at 1064 nm, r²SCAN carried to HSE06's gap by Miller's rule gives TlVO2(SeO3) [No. 33] (wavelength: 1064) an effective nonlinear optical coefficient at 1064 nm maximized over phase-matching directions of 0.00 pm/V, a squared phase-matched non-linear coefficient over refractive index cubed at 1064 nm of 0.00 pm²/V², an orientationally averaged second-order non-linear coefficient d for a 1064 nm pump of 2.50 pm/V and a max. d_SHG (all polarizations parallel, λ = 1064 nm) of 5.97 pm/V.
PBEsol, Reuss's bound at 300 K predicts that CrB-type HfAl [Cmcm] has a bulk modulus in the Reuss approximation at room temperature calculated with the PBEsol functional of 118.6 GPa.